First-principles data

PdGeS4 [C2/m]
functional: rVV10
bulk elastic modulus: 48 GPa

cadmium diphosphide [I4_122]
functional: DFT-PBEsol
bulk elastic modulus: 54 GPa

YScAl4 [F-43m]
functional: DFT-HSE06
bulk elastic modulus: 88 GPa

MnFe3Au2C2 [Pm]
functional: PET-OMat-S (machine-learned potential)
bulk elastic modulus: 176 GPa

MgCdZn4Se6 [Pmm2]
functional: PET-OMat-S+D3(BJ) (machine-learned potential)
bulk elastic modulus: 57 GPa

TiPtS2Se2 [Cm]
functional: PET-MAD-S 1.6+D3(BJ) (machine-learned potential)
bulk elastic modulus: 41 GPa

Nb5Cu [Cmmm]
functional: DFT-PBEsol
bulk elastic modulus: 181 GPa

MnInAl2 [I4/mmm]
functional: DFT-HSE06
bulk elastic modulus: 64 GPa